1. Ga6Mg2Ca (P6/mmm): DFT (r2SCAN) electrons per atom (filled shells, Ga 4s) 1.2, band centre from the Fermi level (filled shells, Ga 4s) -6.96 eV, electrons per atom (filled shells, Ga 4p) 2.6, band centre from the Fermi level (filled shells, Ga 4p) -3.40 eV
2. AuPtMg4 (P4/mmm): DFT (r2SCAN) electrons per atom (filled shells, Pt 5d) 9.6, band centre from the Fermi level (filled shells, Pt 5d) -3.36 eV, electrons per atom (filled shells, Au 5d) 9.9, band centre from the Fermi level (filled shells, Au 5d) -5.30 eV
3. RhNi2La2 (Immm): DFT (r2SCAN) electrons per atom (filled shells, La 5d) 2.4, band centre from the Fermi level (filled shells, La 5d) -2.40 eV, electrons per atom (filled shells, La 4f) 0.2, band centre from the Fermi level (filled shells, La 4f) -1.79 eV, electrons per atom (filled shells, Ni 3d) 8.8, band centre from the Fermi level (filled shells, Ni 3d) -1.76 eV
4. Au2Ru2La5 (Cmce): DFT (r2SCAN) electrons per atom (filled shells, Au 5d) 9.6, band centre from the Fermi level (filled shells, Au 5d) -4.97 eV
5. La2IrZn2 (C2/m): DFT (r2SCAN) electrons per atom (filled shells, Zn 3d) 9.9, band centre from the Fermi level (filled shells, Zn 3d) -7.31 eV
6. WMo2Ga8 (C2/m): DFT (r2SCAN) electrons per atom (filled shells, Ga 4p) 2.0, band centre from the Fermi level (filled shells, Ga 4p) -4.36 eV
7. ordered In0.75Ga0.25Bi (P-43m): r²SCAN+rVV10 electrons per atom (filled shells, Bi 6s) 1.7, band centre from the Fermi level (filled shells, Bi 6s) -10.56 eV, electrons per atom (filled shells, Bi 6p) 3.2, band centre from the Fermi level (filled shells, Bi 6p) -2.36 eV
8. In5MgS8 (F-43m): DFT (r2SCAN) electrons per atom (filled shells, In 5s) 1.0, band centre from the Fermi level (filled shells, In 5s) -7.68 eV, electrons per atom (filled shells, In 5p) 1.5, electrons per atom (filled shells, S 3p) 4.7, band centre from the Fermi level (filled shells, S 3p) -4.50 eV
9. Al4AuPdCa2 (Amm2): DFT (r2SCAN) electrons per atom (filled shells, Pd 4d) 9.4, band centre from the Fermi level (filled shells, Pd 4d) -3.93 eV, electrons per atom (filled shells, Au 5d) 9.6, band centre from the Fermi level (filled shells, Au 5d) -5.89 eV, electrons per atom (filled shells, Al 3p) 2.5, band centre from the Fermi level (filled shells, Al 3p) -2.80 eV
10. SrNi2Cu3 (Cmcm): DFT (r2SCAN) electrons per atom (filled shells, Ni 3d) 9.0, band centre from the Fermi level (filled shells, Ni 3d) -1.51 eV, electrons per atom (filled shells, Cu 3d) 9.8, band centre from the Fermi level (filled shells, Cu 3d) -2.95 eV
11. V4Pb3O3F19 (Cc): r²SCAN+U electrons per atom (filled shells, Pb 6s) 1.9, band centre from the valence band top (filled shells, Pb 6s) -5.42 eV, electrons per atom (filled shells, Pb 6p) 0.6, band centre from the valence band top (filled shells, Pb 6p) -4.85 eV, electrons per atom (filled shells, V 3d) 2.7, band centre from the valence band top (filled shells, V 3d) -4.66 eV
12. Hg3Tl2Br8 (C2/m): r²SCAN+rVV10 electrons per atom (filled shells, Tl 6s) 2.0, band centre from the valence band top (filled shells, Tl 6s) -3.34 eV, electrons per atom (filled shells, Tl 6p) 0.8, electrons per atom (filled shells, Hg 5d) 9.9, band centre from the valence band top (filled shells, Hg 5d) -5.84 eV, electrons per atom (filled shells, Br 4p) 5.5